compound & system & functional & remark & result \\
\hline
bare Mo(110) & band of the Mo-C stretch of C bonded to three Mo, O and W (the lower in wavenumber of 2 such; one mode per cell) at the reacting site after the step W(CO)6 → W(CO)5* + CO*, 1.1 nm² cell & rev-vdW-DF2 & not checked against measurements; the product may have lower forms & IR band intensity per simulation cell (electric field along the surface normal) 0.1 km/mol \\
ZrO$_{2}$:(Al,V) in the polar Pca2₁ phase, on 3.12% and 3.12% of cation sites respectively & zero pressure, single Zr$_{30}$AlVO$_{64}$ SQS realization, uniform (no nucleation or domain walls) switching via Pbcm with through-plane O displacement past the cations & r2SCAN+rVV10 & this method missed its lab check; real films switch at far lower fields & ideal coercive field from the steepest point of the switching energy profile, forward 12.7 MV/cm; intrinsic switching field from the maximum slope of the energy path, backward 13.4 MV/cm \\
amorphous-phase In$_{2}$O$_{3}$ & In atom (with a share of the trapped electrons; neighbours O at 2.09, 2.21, 2.30 and 2.38 Å; nearest metal In at 3.06 Å; 1.84 Å from the defect) at an O vacancy with one H 2.8 Å away (charge -1; as H on metal; the missing O was bonded to 4 In; the metals nearest to the vacant site are In at 1.8 Å, In at 2.1 Å, In at 2.1 Å, In at 2.6 Å and In at 3.7 Å) & LAK on r2SCAN geometries & such values missed their lab check, which had only other elements; a learned potential made the glass; it may ionize in a larger cell; metals trap two of the electrons, and in HSE06 such forms are almost never as stable as charge +1 & ¹¹⁵In quadrupolar coupling constant C_Q -257 MHz; electric field gradient asymmetry parameter 0.55 \\
Si(CH$_{3}$)$_{2}$(OC(CH$_{3}$)(CHC(CH$_{3}$)(O)))* → acac* + Si(CH$_{3}$)$_{2}$* on Cu(111) & acac: acetylacetonate & r2SCAN+rVV10//rev-vdW-DF2 & not checked against measurements & ΔE$_{rxn}$ (species adsorbed separately) 0.64 eV \\
dissociation of adsorbed SiCl$_{2}$CH$_{3}$ into adsorbed CH$_{3}$ and SiCl$_{2}$ on the Si-terminated Mo$_{5}$Si$_{3}$(110) surface & - & r2SCAN+rVV10//rev-vdW-DF2 & not checked against measurements & ΔE$_{rxn}$ (species adsorbed separately) -0.14 eV \\
HfO2/SiO2 on Si0.75Ge0.25(001) strained to Si & Si atom (bonded to 3 Si at 2.35 to 2.37 Å and 1 Ge at 2.39 Å; 3.9 Å from the defect's centre; 7.3 Å into the Si0.75Ge0.25 from the Si0.75Ge0.25/SiO2 interface at the channel's upper face) at a Si vacancy (charge 0; spin moment 2 μB; 7.3 Å into the Si0.75Ge0.25 from the Si0.75Ge0.25/SiO2 interface at the channel's upper face) in a stack & HSE06 ΔSCF & atoms' shifts narrowly missed their lab check; one small model of the interface; the alloy is an ordered stand-in; the mean of any spin-split line; the frozen core made Si's shifts 12% too large in test molecules & change in the same atom's Si 2p binding energy on introducing the defect -0.12 eV \\
gaseous SiF2(NCO) & name: difluoro(isocyanato)silicon & binary-encounter-Bethe (BEB) theory on G0W0 levels//ωB97X-D3(BJ) & not checked against measurements & total ionization cross section at an incident electron energy of 100 eV 9.11 Å²; total ionization cross section at an incident electron energy of 200 eV 7.96 Å²; total ionization cross section at an incident electron energy of 500 eV 5.05 Å²; total ionization cross section at an incident electron energy of 1000 eV 3.17 Å² \\
gas-phase ligand-exchange reaction RhH$_{2}$Cl + SiH$_{4}$ → RhH$_{3}$ + SiH$_{3}$Cl & - & r2SCAN-D4//ωB97X-D3(BJ) & not checked against measurements & enthalpy of reaction at 298 K -48.7 kJ mol⁻¹ \\